Hf2Cr2C3 (space group C2/m, no. 12), (001) surface
functional: r2SCAN
work function: 3.91 eV

ε1-copper germanide (space group Pmmn, no. 59), (001) surface
functional: r2SCAN
work function: 4.62 eV
lab value: Cu3Ge (ε1, orthorhombic, Pmmn): work function 4.47 eV (film, epitaxial on c-plane sapphire, average, calibrated against HOPG, KPFM)

niobium sesquioxide (space group C2/c, no. 15), (310) surface
functional: r2SCAN
work function: 3.82 eV

Nb3NiSi3 (space group C2/m, no. 12), (20-1) surface, nonmagnetic calculation
functional: r2SCAN
work function: 4.52 eV

MgPtBi (space group F-43m, no. 216), (100) surface
functional: r2SCAN
work function: 4.38 eV

Y7Ag3 (space group P63mc, no. 186), (10-10) surface
functional: r2SCAN
work function: 3.11 eV

ScMgCo4B4 (space group Cmmm, no. 65), (131) surface, nonmagnetic calculation
functional: r2SCAN
work function: 4.43 eV

TaMo4Si3 (space group I4/mcm, no. 140), (411) surface
functional: r2SCAN
work function: 4.30 eV

Zr2TcAl3 (space group P63/mmc, no. 194), (21-30) surface
functional: r2SCAN
work function: 3.91 eV

Y12Cu5Bi (space group Immm), (100) surface
functional: r2SCAN
work function: 2.99 eV

CaRh3B2 (space group P6/mmm, no. 191), (11-21) surface
functional: r2SCAN
work function: 3.65 eV

Sc3Ga2Ge3 (space group I4cm, no. 108), (100) surface
functional: r2SCAN
work function: 4.13 eV

Y2Ni2Al (space group Immm, no. 71), (011) surface, nonmagnetic calculation
functional: r2SCAN
work function: 2.90 eV

Mn4Fe3Al (space group C2/m, no. 12), (31-2) surface
functional: r2SCAN
work function: 4.53 eV

NaPd3S4 (space group Pm-3n, no. 223), (210) surface
functional: r2SCAN
work function: 4.57 eV

Ta6Nb (space group R-3, no. 148), (21-31) surface
functional: r2SCAN
work function: 4.80 eV

KCuSn3 (space group I4mm, no. 107), (100) surface
functional: r2SCAN
work function: 3.65 eV

Zr4PdSi (space group P4/mcc), (332) surface
functional: r2SCAN
work function: 3.87 eV

Mg2PdCd2 (space group I4/mmm), (211) surface
functional: r2SCAN
work function: 3.86 eV

Y2SiTe (space group R-3m, no. 166), (10-14) surface
functional: r2SCAN+rVV10
work function: 4.00 eV

CaHf2N3 (space group Pnma, no. 62), (101) surface
functional: r2SCAN
work function: 1.39 eV

FeTaSe3 (space group P21/m, no. 11), (100) surface
functional: r2SCAN+rVV10
work function: 5.30 eV

Fe4Ni (space group Fmmm, no. 69), (117) surface
functional: r2SCAN
work function: 4.65 eV

Y2TiN (space group Immm, no. 71), (001) surface
functional: r2SCAN
work function: 2.81 eV

Y5Ir2Te2 (space group Cmce, no. 64), (100) surface
functional: r2SCAN
work function: 3.84 eV

Sc3Rh2Ga9 (space group Immm), (123) surface
functional: r2SCAN
work function: 4.33 eV

Mg3NiRh2 (space group Cmmm), (151) surface, no spin
functional: r2SCAN
work function: 3.90 eV

YRh2 (space group P63/mmc, no. 194), (11-22) surface
functional: r2SCAN+rVV10
work function: 3.79 eV

Y3TlN (space group Pm-3m, no. 221), (211) surface
functional: r2SCAN
work function: 2.87 eV

Nb5Ga4 (space group P63/mcm, no. 193), (11-22) surface
functional: LDA
work function: 4.60 eV

KSrBi2 (space group P4/mmm, no. 123), (112) surface
functional: r2SCAN
work function: 3.24 eV

Ca2Pd3 (space group Immm, no. 71), (112) surface
functional: r2SCAN
work function: 3.49 eV